DFT results

Crystal	Symmetry	Method	Result
O9P3Sb	Cc	r2SCAN	energy above hull (E_hull) 0.0 meV per atom; E_coh 5.04 eV per atom; mass density 3.07 g/cm³; spin-orbit-corrected formation energy per atom -2.095 eV per atom
ScHf2ZnN	P4/mmm	r2SCAN	Sc 3d orbital occupancy per atom 1.9; centre of gravity of the occupied Sc 3d states with respect to the Fermi energy -2.20 eV; Hf 5d orbital occupancy per atom 3.1; centre of gravity of the occupied Hf 5d states with respect to the Fermi energy -2.41 eV; Zn 3d orbital occupancy per atom 9.9; centre of gravity of the occupied Zn 3d states with respect to the Fermi energy -7.15 eV